Computed values

compound  space group  case  method  remark  mean outward displacement of first-shell atoms from the defect site [angstrom]  max. displacement of host atoms [angstrom]
tetragonal TaFePt2  I4/mmm  neutral platinum antisite on the iron site (Pt_Fe), 36 atoms/cell  r2SCAN  -  0.030  0.044
trigonal Mn2Co3Ga  P-3m1  neutral manganese antisite on the cobalt site (Mn_Co) (next to 3 Ga and 5 Mn), 36 atoms/cell  PBEsol  doubtful  0.018  0.053
cubic Ba4Pd3  I-43d  neutral palladium vacancy (V_Pd), 28 atoms/cell  r2SCAN  -  0.083  0.127
rhombohedral Sc4Pt2AuAg  R-3m  neutral platinum vacancy (V_Pt), 32 atoms/cell  r2SCAN  -  -0.007  0.063
Sc4In2AlN7  Imm2  neutral In-on-Sc antisite (site 4 of 4), 28-atom cell  r2SCAN  -  0.044  0.063
monoclinic CaMg2Al2N4  Cm  neutral calcium antisite on the magnesium site (Ca_Mg) (4-fold site), 27 atoms/cell  r2SCAN  -  0.122  0.179
monoclinic In5GaAl2As8  Pm  neutral indium vacancy (V_In) (site 1 of 5), 32 atoms/cell  r2SCAN  -  -0.231  0.329
RuIrCo  I4mm  neutral Co-on-Ru antisite, 27-atom cell  PBEsol  -  -0.009  0.014
CrHfCN  P3m1  neutral Cr vacancy (site 3 of 3), 48-atom cell  r2SCAN  -  0.083  0.098
orthorhombic Sr4Zn3Ge  Pmm2  neutral zinc vacancy (V_Zn) (site 1 of 3), 32 atoms/cell  r2SCAN  -  0.169  0.172
monoclinic Ag2InNiF8  P2/m  neutral silver vacancy (V_Ag), 24 atoms/cell  rVV10  -  0.047  0.188
Cr7Se8  C2/m  neutral Se vacancy (site 2 of 3), 30-atom cell  PBEsol  -  -0.316  1.018